According to r2SCAN, oxygen vacancy (V_O) close to the interface between amorphous HfO2 and amorphous In2O3 (site with 3 Hf and 1 In neighbors in amorphous HfO2, 0.0 Å away from interface 1) (remark: one site in one model; shallow levels aren't counted; a lower structure may be missing) has a most stable charge state over the full EF range of the a-In2O3 bandgap of 2 e.

At the r2SCAN level, wurtzite-structure GaN with 8.33% of its cation sites occupied by Gd ((0001) film, 0% biaxial strain, one Ga44Gd4N48 SQS) (remark: not checked against measurements) shows a √(C33^D/ρ) of 7.33 km/s.

At the CCSD(T)//ωB97X-D3(BJ) level, the gas-phase dissociative electron attachment e⁻ + SnMe2I → SnMeI⁻ + CH3 (remark: not checked against measurements) shows a 0 K thermochemical threshold energy of -0.03 eV.

At the transition-state theory on rev-vdW-DF2//r²SCAN+rVV10 level, the reaction WF6 → WF5* + F* at a full inhibitor layer of acetylacetone (enol) (bound by Hacac + NH2* → C5H7O2* + NH3; 3.4 per nm²), less one molecule per cell, on a-Si3N4 with 4.3 NH2/nm² and 4.3 NH/nm² (surface cell area 1.16 nm², p = 10 Pa) (remark: not checked against measurements; an unconfirmed saddle; its edge-sharing tetrahedra may be unusually reactive; one patch of a glass that a learned potential made; the slab has a lower form; with estimated vibrations) shows a log k (base 10, k in s⁻¹) for the surface reaction from the adsorbed state at 400 °C of 0.0.

According to vdW-DF2, XeF2 on the 0.5 ML threefold-O (2×1) precovered W(110) surface (coverage 0.88 per nm², reacted: split into Xe (unbound) and 2 × F (on W), 2 Xe-F bonds opened) (remark: not checked against measurements) has an adsorption energy with surface reaction, referenced to the gas-phase molecule (exothermic negative) of -6.11 eV.

According to HSE06, Ir on Al's site in α-Al2O3 [R-3c] (net spin 2 μB at charge -2 and 1 μB at charge -3) (remark: one charge is never the lowest (negative U); the spin is unsure) has a (-2/-3) level relative to the valence band maximum of 7.00 eV and a (-2/-3) level's depth below the conduction band minimum of 1.11 eV.

According to r2SCAN, the point defect Hf_{Al} in wurtzite AlN (defect charge of +1) has a smallest eigenvalue of the on-site force-constant matrix of Hf of 27.8 eV/Å², an intermediate principal on-site spring constant k_mid of hafnium of 35.5 eV/Å² and a largest eigenvalue of the on-site force-constant matrix of Hf of 35.5 eV/Å².

According to PBEsol on HSE06 geometries, the mean line of the regular O atoms inside the amorphous Al2O3 in a stack of Si(001)/SiO2/Al2O3 stack (remark: one small model of the interface) has a 1σ site-to-site variation in initial-state ΔBE(O 1s) of 0.40 eV.